DFT results

With HISS, we obtain for the Sn-H pair (Sn_Hf–H_i) in monoclinic HfO2 (space group P2_1/c) (total magnetic moment 0 μB for q = -1 and 1 μB for q = -2, metastable configuration at q = -1) (remark: one charge is never the lowest (negative U); the pair isn't bound at some charges; from an extrapolated curve; such barriers missed their lab check, and real ones can be far lower) a classical barrier to electron trapping by the defect in charge state -1, from configuration-coordinate curves of 0.05 eV and a nonradiative electron capture barrier in the Marcus approximation, charge state -1 before capture of 0.06 eV.

Calculations on N on C's site next to a vacancy of Si in 4H-SiC (space group P63mc) (on the hexagonal site of C and the quasi-cubic site of Si, net spin 1 μB at charge -2 and 0 μB at charge -3) with HSE06 (remark: such barriers missed their lab check, and real ones can be far lower) yield a classical barrier to electron trapping by the defect in charge state -2, from configuration-coordinate curves of 0.00 eV and a nonradiative electron capture barrier in the Marcus approximation, charge state -2 before capture of 0.00 eV.

Calculations on the P-Sn pair (P_Si–Sn_Si) in alpha-quartz SiO2 (total magnetic moment 1 μB for q = 0 and 0 μB for q = -1, metastable configuration at q = 0) with HSE06 (remark: one vibration describes it poorly; such barriers missed their lab check, and real ones can be far lower) yield a classical barrier to electron trapping by the defect in charge state 0, from configuration-coordinate curves of 0.35 eV, a nonradiative electron capture barrier in the Marcus approximation, charge state 0 before capture of 0.16 eV and a hole capture barrier from Marcus theory (initial charge state -1) of 1.62 eV.

Calculations on the H-O pair (H_i–O_i) in zinc blende Si0.5Ge0.5 (chemically ordered alloy, total spin moment of 0 μ_B in the +1 charge state and 1 μ_B in the 0 charge state, with the 0 state in a metastable geometry) with HSE06 (remark: one charge is never the lowest (negative U); one charge would lose its carrier to a band; depends on the cell's size; such barriers missed their lab check, and real ones can be far lower) yield a classical barrier to electron trapping by the defect in charge state +1, from configuration-coordinate curves of 0.01 eV and a nonradiative electron capture barrier in the Marcus approximation, charge state +1 before capture of 0.01 eV.